DFT results

clean AlN(11-20), reaction Ga (adatom) + Al (top layer) → Ga (top layer) + Al (adatom) (incorporation of an adatom), 1.07 nm² cell
functional: rev-vdW-DF2//r2SCAN+rVV10
remark: not checked against measurements; includes a rearrangement of the surface
energy change on incorporation (negative if favorable): 1.73 eV

bare RuAl (110) substrate, O atom (bonded to C and Ti, and to Ru of the surface) of intact adsorbed Ti(OMe)4, surface coverage 1.00 nm⁻²
functional: PBEsol ΔSCF on r2SCAN+rVV10 geometries
remark: not checked against measurements
core-level O 1s binding-energy shift (relative to O bonded to C and Ti in gaseous Ti(OMe)4, after adding the adsorbate-free surface's work function): -0.88 eV

CoCp2 adsorbed on α-cristobalite SiO2(101) with 2.4 OSiMe3 and 2.4 OH per nm², adsorbed without dissociation, 0.61/nm²
functional: r2SCAN+rVV10
remark: distant slab atoms move, so it may depend on the cell's size; one of several forms of this termination
minimum non-bonding H···H separation, adsorbate to surface: 2.32 angstrom
maximum change in Co–C bond length upon adsorption: 0.028 angstrom

gaseous Rh(hfac)(CO)2, name: dicarbonyl(hexafluoroacetylacetonato)rhodium
functional: ωB97X-D3(BJ)
zero-point energy: 2.334 eV